formula & system & theory & remark & ⁶⁷Zn quadrupole coupling constant (C_Q) [MHz] & electric-field-gradient (EFG) asymmetry η \\
\hline
InGaZnO$_{4}$ (amorphous, quench rate = 270 K/ps) & Zn atom (bonded to 4 O at 1.92 to 1.99 Å), defect-free, quenched sample 7 & r²SCAN & such values missed their lab check; a learned potential made the glass & 17.5 & 0.81 \\